Computed values

gaseous AlEtCl2, name: dichloro(ethyl)aluminium / G0W0@ωB97X-D3(BJ)//ωB97X-D3(BJ) (remark: not checked against measurements) / binding energy of occupied level 8 (counted from the highest, with levels of like energy grouped) 14.7 eV / binding energy of occupied level 9 (counted from the highest, with levels of like energy grouped) 15.5 eV / binding energy of occupied level 10 (counted from the highest, with levels of like energy grouped) 15.7 eV / binding energy of occupied level 11 (counted from the highest, with levels of like energy grouped) 20.6 eV / binding energy of occupied level 12 (counted from the highest, with levels of like energy grouped) 24.3 eV / binding energy of occupied level 13 (counted from the highest, with levels of like energy grouped) 25.0 eV
gaseous AlCl2(OCH2CF3), name: dichloro(2,2,2-trifluoroethoxo)aluminium / G0W0@ωB97X-D3(BJ)//ωB97X-D3(BJ) (remark: not checked against measurements) / binding energy of occupied level 8 (counted from the highest, with levels of like energy grouped) 15.9 eV / binding energy of occupied level 9 (counted from the highest, with levels of like energy grouped) 16.6 eV / binding energy of occupied level 10 (counted from the highest, with levels of like energy grouped) 16.6 eV / binding energy of occupied level 11 (counted from the highest, with levels of like energy grouped) 17.5 eV / binding energy of occupied level 12 (counted from the highest, with levels of like energy grouped) 17.6 eV / binding energy of occupied level 13 (counted from the highest, with levels of like energy grouped) 18.3 eV
gaseous GaCl2(NEtMe), name: dichloro(ethylmethylamido)gallium / G0W0@ωB97X-D3(BJ)//ωB97X-D3(BJ) (remark: not checked against measurements) / binding energy of occupied level 8 (counted from the highest, with levels of like energy grouped) 13.4 eV / binding energy of occupied level 9 (counted from the highest, with levels of like energy grouped) 14.3 eV / binding energy of occupied level 10 (counted from the highest, with levels of like energy grouped) 15.2 eV / binding energy of occupied level 11 (counted from the highest, with levels of like energy grouped) 16.1 eV / binding energy of occupied level 12 (counted from the highest, with levels of like energy grouped) 17.0 eV / binding energy of occupied level 13 (counted from the highest, with levels of like energy grouped) 19.8 eV
gaseous C2H5I, name: iodoethane / G0W0@ωB97X-D3(BJ)//ωB97X-D3(BJ) (remark: not checked against measurements) / binding energy of occupied level 8 (counted from the highest, with levels of like energy grouped) 21.9 eV / binding energy of occupied level 9 (counted from the highest, with levels of like energy grouped) 25.2 eV